SnGe7S2Se6 [Pm] was studied in rev-vdW-DF2, where its V/N equals 23.4 A^3/atom.

Within LDA, ordered In0.25Ga0.25Al0.5P [Pm, #6] (remark: doubtful: it includes the strain energy of another functional's geometry) is found to have an E_form of -0.43 eV atom⁻¹.

Zn4WO7 [F-43m, #216] (ε_biax = +2% in the (111) plane) was studied in SCAN, where its calculated bandgap energy equals 2.87 eV.

Ti [P6/mmm] (+1% uniaxial strain along [11-20]) was studied in spline MEAM (force field) (remark: without LO-TO splitting), where its top zone-centre optical mode equals 214 cm-1.

Ga5BP6 [Cm] was studied in GFN1-xTB (tight binding), where its elastic-constant Debye temperature T_D equals 411.3 K.

Sn2SSe3 [P-3m1] (-0.5% biaxial strain in the (0001) plane) was studied in r²SCAN+D3(BJ), where its m_h* (harmonic average over directions) equals 0.549 mₑ, its energy relative to the unstrained structure equals 0.578 meV atom⁻¹ and its ⟨σ_∥⟩ (tension positive) equals -0.702 GPa.

CuZnO2 [P3m1, #156] was studied in GGA-PBEsol, where its E_form equals -0.92 eV atom⁻¹.

In5NP2As2 [R3m, #160] was studied in GFN1-xTB (tight binding), where its V/N equals 25.0 A^3/atom.